First-principles data

hydroxylated (101) face of α-cristobalite SiO2 with 4.9 OH nm⁻² present as single silanols, band of the symmetric Si-C stretch of CH3 bonded to Si (mixed with the symmetric Si-O stretch of O bonded to two Si; one mode per cell) at the reacting site before the step O-SiMe3* + InMe3 → O-InMe2* + SiMe4 (earlier: SiMe3(NMe2) binds at O-H and loses NMe2 as HNMe2), cell covering 1.6 square nanometres by r2SCAN+rVV10 → average length of the stretching bonds 1.860 Å, longitudinal Cartesian force constant between the bonded atoms 15.3 eV/Å²
ordered Hf0.5Zr0.5O2 (space group Pc), (W(Hf) + H(i)) complex, polar orthorhombic, layer-by-layer Hf/Zr ordering on (001), defect charge 0, total spin 1/2, defect point group ≈ C1 by PBEsol on HSE06 geometries → total spin population on the H atoms -0.01 electrons, total spin population on the Hf atoms 0.02 electrons, total spin population on the O atoms 0.22 electrons, total spin population on the W atoms 0.71 electrons, total spin population on the Zr atoms 0.06 electrons
single Au atom inserted into an amorphous SiN:H network with 20 at.% H, defect charge -1, EF at mid-gap, mean over cells (lowest-energy site in each) by DD-PBE0 on r2SCAN geometries (remark: not checked against measurements; the glass is a bond-switching model) → insertion energy relative to an isolated Au atom -1.18 eV
monoclinic YAl3N4 (space group Cm), Re(Al), ordered-alloy cell, site 2a, N coordination number 4, mean interatomic distance to these N atoms 1.96 Å by r2SCAN with HSE06 band edges → most positive stable charge state 4 e
m-HfO2, (Ti(Hf) + N(i)) complex, total spin moment of 0 μB in the +1 charge state and 1 μB in the 0 charge state, with a metastable structure in the +1 charge state by r2SCAN meta-GGA (remark: one charge is never the lowest (negative U); such barriers missed their lab check, and real ones can be far lower) → classical electron capture barrier at charge +1 from the configuration coordinate diagram 1.25 eV, electron capture barrier from Marcus theory (initial charge state +1) 1.32 eV
amorphous In-Ga-Zn oxide (In:Ga:Zn = 2:1:2), Zn atom (bonded to 4 O at 1.96 to 2.12 Å), defect-free, quenched sample 7 by r2SCAN with semicore states (remark: such values missed their lab check; a learned potential made the glass) → C_Q(⁶⁷Zn) -19.0 MHz
amorphous In-Ga oxide (In:Ga = 1:2), Ga atom (bonded to 4 O at 1.85 to 1.90 Å), defect-free, quenched sample 5 by LAK on r2SCAN geometries (remark: such values missed their lab check; a learned potential made the glass) → ⁷¹Ga NMR quadrupolar coupling parameter C_Q 16.1 MHz
amorphous multicomponent oxide with In, Ga and Zn cations in a mole ratio of 10:1:1, O atom (of a hydroxyl; neighbours In at 2.14 Å (which has 5 O), In at 2.17 Å (6 O); H at 0.966 Å; 0.97 Å from the defect) at interstitial H (charge +1; as a hydroxyl; nearest metals In at 2.8 Å, Zn at 2.8 Å, In at 2.9 Å, Ga at 3.4 Å and In at 3.7 Å) by r2SCAN meta-GGA (remark: not checked against measurements; a learned potential made the glass; includes a lasting rearrangement of the glass; without the cell's charged background, about 0.2 eV higher per unit of positive charge; with the core hole its sign may differ) → initial-state O 1s core-level binding energy shift relative to the O average in the defect-free film 0.47 eV, initial-state O 1s core-level binding energy shift relative to the same atom in the defect-free structure 0.38 eV
amorphous Ga-Zn oxide (Ga:Zn = 5:1), Ga atom (bonded to 4 O; 2.90 Å from the defect) at interstitial H (charge +1; as a hydroxyl; nearest metals Ga at 2.4 Å, Ga at 2.5 Å, Ga at 2.9 Å, Ga at 3.0 Å and Ga at 3.0 Å) by r2SCAN meta-GGA (remark: not checked against measurements; a learned potential made the glass; without the cell's charged background, about 0.2 eV higher per unit of positive charge; with the core hole its sign may differ) → initial-state Ga 1s core-level binding energy shift relative to the Ga average in the defect-free film -0.37 eV, initial-state Ga 1s core-level binding energy shift relative to the same atom in the defect-free structure -0.10 eV
the reaction Ir(CH2CHCH2)3* → Ir(CH2CHCH2)2(CH2CCH2)* + H* on Ir(111) precovered with 5.0 O per nm², 1.61 nm² cell by optB88-vdW//rev-vdW-DF2 (remark: the same calculation in rev-vdW-DF2 missed its lab check on clean surfaces' barriers; any barrier to entering the layer is left out) → ETS relative to the gas-phase reactant -0.99 eV
freestanding anatase-phase (I41/amd) TiO2 nanosheet with (101) faces and 6 cation layers, 2×1 cell, bare, 2 Gd on Ti sites and 1 O vacancy per 39 Å² cell, dopants in the outermost cation layer by r2SCAN+rVV10 (remark: not checked against measurements) → site-averaged gadolinium effective coordination number 4.9, avg. bond length (Gd) 2.253 Å, ⟨q_Bader⟩ of Gd 2.12 e, shortest interatomic distance d(Gd–Gd) 3.77 Å, shortest Gd–V_O distance 0.57 Å, mean bond-vector change far from the dopant atoms 0.02 Å
Pb adatom on a free-standing 1H-WSe2 monolayer with a nearest-neighbour Se divacancy in the top layer, binding site reached from above, in-plane periodic sheet, 79 atoms per cell excluding the adatom by HSE06+rVV10 on r2SCAN+rVV10 geometries → energy of the highest occupied state referenced to the atom-side vacuum level -5.10 eV, LUMO energy referenced to vacuum at the atom-bearing face -4.27 eV
orthorhombic TiSi (space group Pnma), Li in solid solution, chemical potentials bounded by the elemental phases or spontaneous vacancy formation, competing compounds not considered by PBEsol on r2SCAN geometries (remark: the same calculation in r2SCAN missed its lab check) → activation energy for Si-vacancy-mediated diffusion at equilibrium under Ti-rich conditions, referenced to the most stable site 3.72 eV, Q (V_Si mechanism, equilibrium, Si-rich, from the most stable site) 7.31 eV
Ta(110) (clean surface), ordered monolayer of the phosphonic acid C11H23O3P (R-PO(OH)2 → RPO3H* + ½ H2, R = undec-10-enyl), coverage 5.21 molecules nm⁻², 2 per surface cell by rev-vdW-DF2 (remark: this kind of calculation missed its lab check; such changes were mostly too negative) → work function change upon coating -2.34 eV
reaction Al(EtCp)Cl2* → AlCl2* + (EtCp)* on Al-terminated NiAl(100) by optB88-vdW//rev-vdW-DF2 (remark: the same calculation in rev-vdW-DF2 missed its lab check; an adsorbate's ring lies on the surface, and has nearly left its metal) → activation barrier relative to the adsorbed reactant 0.04 eV
V_As near the interface of coherently strained In0.5Ga0.5As on InP(001), at a depth of 6.6 Å in the In0.5Ga0.5As from interface 1, with 2 Ga + 2 In as nearest neighbors by TASK (remark: one site in one model; not converged with the cell's size; the same calculation in HSE06 missed its lab check) → thermodynamic charge transition level ε(+1/-1) referenced to the In0.5Ga0.5As valence band maximum 0.68 eV
substitutional Sn at the Ti site 5.1 Å below the Si/Ti-terminated Ti5Si3(0001) surface by RPBE on rescaled rev-vdW-DF2 geometries (remark: the same calculation in rev-vdW-DF2 missed its lab check on pure metals) → E_sub (Sn replacing Ti, solid α-Sn and solid Ti references) 2.17 eV
amorphous InGaZnO4 with a surface OH density of 6.9 nm⁻², surface O atom (bonded to Zn and Ga, and to Al of the adsorbate; 1.0 Å below the adsorbate-free surface's top heavy atom) beside the adsorbed product of the step O-H* + O-AlMe(OiPr)* → (O)2Al(OiPr)* + CH4 (earlier: AlMe2(OiPr) monomer binds at O-H and loses Me as CH4), adsorbed at an areal density of 0.86/nm² by HSE06 ΔSCF on r2SCAN+rVV10 geometries (remark: its lab check passed, but had no case like this; one small patch, and a learned potential made the glass; the surface is metastable, as it has a lower form; the product may have lower forms) → BE(O 1s) relative to E_vac of the surface prior to adsorption (single-line experimental calibration) 535.30 eV, oxygen 1s core-electron binding energy shift (ΔCEBE) from the same level in the substrate 0.76 eV
SiH2CH3 adsorbed on the Si-terminated TaSi2(10-12) surface precovered with 11.8 Si atoms/nm², 1.53 nm² of surface per periodic cell by rev-vdW-DF2 → shortest Si_ads–Si_surf distance 2.35 Å, C–H bond length in the adsorbate 1.10 Å, C–Si bond length in the adsorbate 1.88 Å, Si–H bond length in the adsorbate 1.50 Å
elementary step NH2* → NH* + H* on D0₂₃-type ZrAl3(110) with Al termination by harmonic transition-state theory on optB88-vdW//rev-vdW-DF2 (remark: the same calculation in rev-vdW-DF2 missed its lab check on barriers) → 200 °C forward rate constant, log10(k/s⁻¹) 0.4, 300 °C forward rate constant, log10(k/s⁻¹) 2.6, 400 °C forward rate constant, log10(k/s⁻¹) 4.2, log10 of the reverse reaction rate per site in s⁻¹ at unit coverages and 300 °C 2.2
gas-phase oxidative addition Ru(cymene) + CH3OH → RuH(cymene)(CH3O), cymene: p-cymene by r2SCAN-D4//ωB97X-D3(BJ) (ωB97X-V for some structures) (remark: the same calculation in ωB97M-V missed its lab check on activation energies) → activation enthalpy at 298 K relative to the separated reactants on the triplet surface -19.3 kJ mol⁻¹
4H-SiC (space group P63mc), Cl on C's site next to vanadium (V, which isn't a vacancy) on Si's site, 4H polytype, charge +1, spin 3/2, on the quasi-cubic site of C and the quasi-cubic site of Si, about Cs symmetry, nucleus: Si with 3 C at 1.83 to 1.84 Å, 1 Cl at 2.55 Å and 2 Si at 2.61 to 2.63 Å, 4.05 Å from the atom with the most spin by PBEsol on HSE06 geometries (remark: the isotropic part lacks core polarization) → ²⁹Si a_iso -31.1 MHz, anisotropic ²⁹Si hyperfine constant b (A∥ = a + 2b) -14.2 MHz
c-In2O3, (Sn(In) + Zn(In)) complex, charge +1, spin 1/2, on the In site with 6 O at a mean 2.19 Å and the In site with 6 O at a mean 2.19 Å, about C1 symmetry, nucleus: O with 4 In at 2.15 to 2.29 Å, 2.66 Å from the atom with the most spin by PBEsol on HSE06 geometries (remark: a lower, rearranged state exists) → isotropic hyperfine interaction with the oxygen-17 nucleus -7.05 MHz, A_dip(¹⁷O) (A∥ = A_iso + 2A_dip) -22.1 MHz, ¹⁷O quadrupolar coupling constant CQ -1.44 MHz, Voronoi spin population of the atom 0.139 electrons
cubic GaAs (space group F-43m), interstitial Ni at the core of the pure-edge Lomer dislocation with Ga core atoms, Burgers vector 1/2⟨110⟩, line along ⟨110⟩, glide plane (001), core structure: 5/7 ring, one defect per 16.0 Å of line by HSE06 on r2SCAN geometries (remark: not checked against measurements; the crystal between the cell's cores is strongly sheared) → ground-state charge of the core-segregated defect, Fermi level 47% of the gap above the valence band edge 1 e, thermodynamically stable defect charge state in bulk, EF at 47% of the band gap above the VBM 0.00 e, charge transition level ε(+1/0) in the bulk, relative to the VBM 0.60 eV